## added Cu atom in a-CaMgSi2O6, charge 0, mean over cells
r2SCAN+rVV10 on r2SCAN geometries results
remark: not checked against measurements; a learned potential made the glass
barrier to migrate 10 Å from its lowest site: 1.29 eV

## added Be atom in a-InGaZnO4, charge +2, mean over cells
PBEsol on r2SCAN geometries results
remark: not checked against measurements; a learned potential made the glass; a lower path may be missing
barrier to migrate 10 Å from its lowest site: 2.33 eV

## added Ga atom in a-In2O3, charge +3, mean over cells
PBEsol on r2SCAN geometries results
remark: not checked against measurements; a learned potential made the glass
barrier to migrate 10 Å from its lowest site: 2.38 eV

## an extra K atom in fluorosilicate glass (SiOF) with 7% F, charge +1, mean over cells
HSE06 on r2SCAN geometries results
remark: not checked against measurements; the glass is a bond-switching model
barrier to migrate 10 Å from its lowest site: 1.04 eV

## an extra Fe atom in amorphous SiO2, charge +1, mean over cells
r2SCAN+rVV10 on r2SCAN geometries results
remark: the same calculation in r2SCAN missed its lab check; a learned potential made the glass
barrier to migrate 10 Å from its lowest site: 0.66 eV

## additional Ga atom in organosilicate glass (SiCOH) with a 25% fraction of CH2 bridging groups, charge +1, mean over cells
PBEsol on r2SCAN geometries results
remark: not checked against measurements; the glass is a bond-switching model
barrier to migrate 10 Å from its lowest site: 0.60 eV

## added Ru atom in a-LaAlO3, charge +2, mean over cells
PBEsol on r2SCAN geometries results
remark: not checked against measurements; a learned potential made the glass; a lower path may be missing
barrier to migrate 10 Å from its lowest site: 3.00 eV

## added Al atom in a-HfSiO4, charge +1, mean over cells
DD-PBE0 on r2SCAN geometries results
remark: not checked against measurements; a learned potential made the glass
barrier to migrate 10 Å from its lowest site: 2.59 eV

## an extra Mg atom in amorphous Si3N4, charge 0, mean over cells
DFT-r2SCAN results
remark: not checked against measurements; a learned potential made the glass; the guest binds to a flaw of the glass in some cells
barrier to migrate 10 Å from its lowest site: 3.77 eV

## extra Na atom in borosilicate glass with four B to 15 Si, charge +1, mean over cells
r2SCAN+rVV10 on r2SCAN geometries results
remark: not checked against measurements; the glass is a bond-switching model
barrier to migrate 10 Å from its lowest site: 0.48 eV

## added ruthenium atom in amorphous SiO2 with OH/Si = 1/6, charge +1, mean over cells
DD-PBE0 on r2SCAN geometries results
remark: not checked against measurements; the glass is a bond-switching model; an electronic state is unsure
barrier to migrate 10 Å from its lowest site: 1.20 eV

## interstitial Co in amorphous SiOCN containing 11% H, charge +1, mean over cells
DD-PBE0 on r2SCAN geometries results
remark: not checked against measurements; the glass is a bond-switching model
barrier to migrate 10 Å from its lowest site: 0.95 eV

## an extra Cu atom in organosilicate glass (SiCOH) with two methyl groups to three Si, charge +1, mean over cells
PBEsol on r2SCAN geometries results
remark: not checked against measurements; the glass is a bond-switching model
barrier to migrate 10 Å from its lowest site: 0.74 eV

## an extra Cu atom in amorphous La2Si2O7, charge +1, mean over cells
HSE06 on r2SCAN geometries results
remark: not checked against measurements; a learned potential made the glass; a lower path may be missing
barrier to migrate 10 Å from its lowest site: 1.56 eV

## an extra Li atom in amorphous La2Si2O7, charge +1, mean over cells
r2SCAN+rVV10 on r2SCAN geometries results
remark: not checked against measurements; a learned potential made the glass
barrier to migrate 10 Å from its lowest site: 1.39 eV

## added Zn atom in a-Al2O3, charge +2, mean over cells
PBEsol on r2SCAN geometries results
remark: not checked against measurements; a learned potential made the glass; a lower path may be missing
barrier to migrate 10 Å from its lowest site: 2.44 eV